{"compound": "TaSi₅C₆", "space_group": "P3m1", "system": "+2% biaxial strain parallel to (0001)", "method": "GFN1-xTB (tight binding)", "electronic DOS in a window of about ±0.4 eV centered on the Fermi energy [states/eV per atom]": 0.218, "ΔE vs. the undeformed cell [meV atom⁻¹]": 12.20, "mean in-plane stress (negative in compression) [GPa]": 8.136}
{"compound": "calcite-type VBO₃", "system": "+2.4% biaxial strain parallel to (0001)", "method": "GGA-PBEsol", "electronic DOS in a window of about ±0.2 eV centered on the Fermi energy [states/eV per atom]": 0.442, "spin polarization around the Fermi energy [%]": 100, "maximum spin magnetic moment on a single atom [Bohr magnetons]": 1.583, "mean in-plane stress (negative in compression) [GPa]": 9.542}